{"formula": "Zn solute at the Σ9(114)[1-10] STGB in fcc Rh", "case": "solute on the Rh site 0.7 Å away from the interface plane, boundary area of 1.23 nm² per solute atom", "xc": "r²SCAN", "remark": "this method missed its lab check", "energy of the segregated solute minus that of the solute on a substitutional site in bulk Rh [eV]": -0.17}